Simulation summary

MgCd3SeSTe2 (Cm) was studied in r2SCAN, where its volume equals 30.3 Å³/atom. Ti3Si4 (C2/m) was studied in PBEsol, where its volume equals 16.1 Å³/atom.